DFT results

O vacancy near the interface of amorphous HfO₂ on single-layer MoS₂, 4.3 Å from interface 2 in a-HfO₂, coordinated by 4 Hf
functional: HISS
remark: one site in one model; shallow levels aren't counted; includes a wider rearrangement of the stack; a lower structure may be missing
energetically favoured defect charge q throughout the energy gap of single-layer MoS₂: 2 e

an O dangling bond (backed by one Si) with Cl in place of the O near the interface of amorphous SiO2 on monolayer MoS2, 1.5 Å into the amorphous SiO2 from interface 1
functional: HSE06+D3(BJ)
remark: one site in one model; shallow levels aren't counted
energetically favoured defect charge q throughout the energy gap of single-layer MoS₂: 0.00 e